First-principles data

We ran r2SCAN meta-GGA on a substitutional gold impurity at the aluminum site (Au_Al) in α-Al2O3 (charge -2, Au relaxed off the site) and found that its on-site force constant of Au along the softest direction is 6.7 eV/Å², its on-site force constant of Au along the intermediate principal axis is 16.9 eV/Å² and its largest eigenvalue of the on-site force-constant matrix of Au is 16.9 eV/Å².
We ran HSE06 hybrid DFT on Au on Zn's site in wurtzite ZnO (P63mc) (charge -1, Au relaxed off the site) and found that its on-site force constant of Au along the softest direction is 4.4 eV/Å², its on-site force constant of Au along the intermediate principal axis is 6.7 eV/Å² and its largest eigenvalue of the on-site force-constant matrix of Au is 22.8 eV/Å².
When a substitutional gold impurity at the silicon site (Au_Si) in beta-Si3N4 (P63/m, no. 176) (charge -3, Au relaxed off the site) is calculated with r2SCAN meta-GGA, the on-site force constant of Au along the softest direction is 5.5 eV/Å², the on-site force constant of Au along the intermediate principal axis is 13.9 eV/Å² and the largest eigenvalue of the on-site force-constant matrix of Au is 31.4 eV/Å².
When Au on Ge's site in zinc-blende GeSi (F-43m) (ordered model, charge -1) is calculated with HSE06 hybrid DFT (remark: rough, as its electronic state depends on the k-points; the force constants are rough), the on-site force constant of Au along the softest direction is 8.1 eV/Å², the on-site force constant of Au along the intermediate principal axis is 12.3 eV/Å² and the largest eigenvalue of the on-site force-constant matrix of Au is 12.5 eV/Å².
We ran HSE06 hybrid DFT on a substitutional gold impurity at the gallium site (Au_Ga) in GaInZnO4 (R3m, no. 160) (ordered model, neutral) and found that its on-site force constant of Au along the softest direction is 7.7 eV/Å², its on-site force constant of Au along the intermediate principal axis is 32.0 eV/Å² and its largest eigenvalue of the on-site force-constant matrix of Au is 39.4 eV/Å².
We ran HSE06 hybrid DFT on a substitutional gold impurity at the magnesium site (Au_Mg) in MgO (charge +1, 2 unpaired electrons) and found that its on-site IFC of Au (isotropic) is 23.0 eV/Å².